Zr5NiZn4 (P4/mmm), +1.6% biaxial strain in the (001) plane; GGA-PBEsol (remark: doubtful: the average over energy may be far from the value at the Fermi level itself, and can even change the other way); DOS near E$_F$ (about ±0.2 eV) 0.760 states/eV per atom
Re$_3$SSe$_5$ (Cm, No. 8); r2SCAN+rVV10; DOS near E$_F$ (about ±0.2 eV) 0.463 states/eV per atom
Sc$_2$SbSe (R-3m, No. 166), using the Sc$_2$SbTe cell parameters; GGA-PBEsol; DOS near E$_F$ (about ±0.2 eV) 0.549 states/eV per atom; average Fermi velocity 4.364 10⁵ m/s; shear modulus (VRH average) 34.16 GPa; VRH Young's modulus 82.79 GPa; elastic tensor component C$_{11}$ 88.32 GPa; elastic tensor component C$_{12}$ 21.85 GPa
ScAu$_6$Bi (P4/mmm, No. 123); AM05; DOS near E$_F$ (about ±0.2 eV) 0.451 states/eV per atom
TaSi$_3$C$_4$ (Amm2, No. 38), external pressure of 12 GPa; TM; DOS near E$_F$ (about ±0.2 eV) 0.260 states/eV per atom
CuPtCo$_2$O$_4$ (P2/m, No. 10); SCAN; DOS near E$_F$ (about ±0.2 eV) 0.273 states/eV per atom
CoAl$_3$ (P6$_3$/mmc, No. 194), ε = +2.25% along [0001], all other strain components zero; rMS-RPBEl; DOS near E$_F$ (about ±0.2 eV) 0.226 states/eV per atom; elastic strain energy 5.875 meV atom⁻¹; σ (uniaxial, tension positive) 5.887 GPa
Lu$_4$AsTe$_3$ (Cmmm, No. 65); r²SCAN; DOS near E$_F$ (about ±0.2 eV) 0.360 states/eV per atom
Y$_6$LuGaO (F-43m, No. 216); GGA-PBEsol; DOS near E$_F$ (about ±0.2 eV) 0.915 states/eV per atom
Ti$_3$Mn$_2$Pd (P4/mmm, No. 123), using the Hf$_3$Mn$_2$Pd cell parameters; AM05 (remark: doubtful: the average over energy may be far from the value at the Fermi level itself, and can even change the other way); DOS near E$_F$ (about ±0.2 eV) 0.621 states/eV per atom
Hf$_4$O$_5$ (I4/m, No. 87); GGA-PBEsol; DOS near E$_F$ (about ±0.2 eV) 0.360 states/eV per atom
Gd2B3C2 (Cmmm), +1.5% uniaxial strain along [001], other dimensions held; r2SCAN+SOC; DOS near E$_F$ (about ±0.2 eV) 0.260 states/eV per atom; maximum local spin moment 6.801 μ_B; largest single-atom μ$_{orb}$ (magnitude) 0.008 μ_B
AuCuZn$_2$ (Pmmn, No. 59); vdW-DF3-opt1; DOS near E$_F$ (about ±0.2 eV) 0.294 states/eV per atom
Fe$_5$Ir (P4/mmm, No. 123); LDA; DOS near E$_F$ (about ±0.2 eV) 1.098 states/eV per atom; spin polarization near E$_F$ 10.03 %; maximum local spin moment 2.158 μ_B
Hf2Ir (I4/mcm); vdW-DF2; DOS near E$_F$ (about ±0.2 eV) 0.905 states/eV per atom
Zr4PSe5 (C2/m), +2.4% biaxial strain in the (001) plane; r2SCAN+D3(BJ)-ATM+SOC; DOS near E$_F$ (about ±0.2 eV) 0.369 states/eV per atom